[r2SCAN] Sr2Fe2OSe2F2 [I4/mmm]: net magnetic moment μ = 0.0 μ_B/atom
[r²SCAN+rVV10] K2ScNpSe4 [P2/m]: net magnetic moment μ = 0.5 μ_B/atom
[r²SCAN+U] Ag3CuF8 [C222]: net magnetic moment μ = 0.2 μ_B/atom
[r²SCAN+U] KCr2SnO8 [P1]: net magnetic moment μ = 0.0 μ_B/atom
[r2SCAN] NbNi2Pt8 [C2/m]: net magnetic moment μ = 0.3 μ_B/atom
[r2SCAN] Sc4AuSnC2 [P-6m2]: net magnetic moment μ = 0.1 μ_B/atom
[r²SCAN+U] Li4Ni3SnO8 [C2/m]: net magnetic moment μ = 0.2 μ_B/atom
[r²SCAN+U] BiCrNbO6 [Cmm2]: net magnetic moment μ = 0.0 μ_B/atom
[r²SCAN+U] KIn2NpI6 [R3]: net magnetic moment μ = 0.4 μ_B/atom
[r2SCAN] Mn2Co2NiRhAl2 [P-4m2]: net magnetic moment μ = 1.1 μ_B/atom
[r2SCAN] GdCuW2O8 [P-1]: net magnetic moment μ = 0.6 μ_B/atom
[r2SCAN] Sc4O [Pm-3m]: net magnetic moment μ = 0.7 μ_B/atom